Hf3GeO8 (Immm) was studied in GGA-PBEsol, where its volume equals 11.6 Å³ per atom.

pyrite FeS2 (Pa-3) was studied in GGA-PBEsol, where its Hill shear modulus equals 151.8 GPa, its Young's modulus (Voigt–Reuss–Hill average) equals 356.6 GPa, its elastic stiffness c11 equals 455.6 GPa, its elastic stiffness c12 equals 46.26 GPa and its elastic stiffness c44 equals 124.0 GPa. When FeS2 (Pa-3) is measured, the shear modulus is 125.7 GPa (pyrite, 298 K, Voigt-Reuss-Hill average), the Young's modulus is 299.9 GPa (pyrite), the C11 is 361 GPa (cubic, single crystal), the C12 is 32 GPa (single crystal, x-ray thermal diffuse scattering) and the C44 is 105.2 GPa (pyrite, single crystal, 298 K).